First-principles data

formula & space group & case & method & result & observed \\
\hline
hexagonal WC & P-6m2 & +2% biaxial strain in the (0001) plane & DFT-PBEsol & min. optical phonon freq. at Γ (imag. as negative) 565.6 cm⁻¹; phonon resistivity ρ_ph perpendicular to c at T = 300 K 11.41 μΩ·cm; ρ_c (phonon-limited, 300 K) 16.04 μΩ·cm; e-ph coupling constant 0.165; mean free path of electrons at 300 K 21.14 nm & unstrained WC (WC type, P-6m2): resistivity 19.2 μΩ cm; unstrained WC (hexagonal, P-6m2): resistivity 20 μΩ cm (293 K) \\
Li2PtCl6 & Fm-3m, cubic & - & DFT-r2SCAN & cell volume per atom 24 Å³ per atom & - \\
Ni2RuAl3 & P-3m1 & - & DFT (LDA) & enthalpy of formation -0.7 eV atom⁻¹ & - \\
Ta2WN3 & P-62m, hexagonal & - & DFT-PBEsol & bulk elastic modulus 338 GPa & - \\